DFT results

[r²SCAN] grain boundary diffusion of P along the Σ3(112)[1-10] symmetric tilt boundary of fcc Rh (remark: this method missed its lab check): segregation energy relative to the most stable site in bulk Rh (negative = favourable) = -1.41 eV